Simulation summary

Hf3SiN in Cmcm, (110) face, film thickness 9.6 Å
functional: optB88-vdW
work function: 3.8 eV

Ge3Sb2SeTe5 in P1, Al substituting for Ge (site 2 of 3), 1 in 9
functional: BEEF-vdW
remark: doubtful: it includes the strain energy of another functional's geometry
substitution energy: -0.1 eV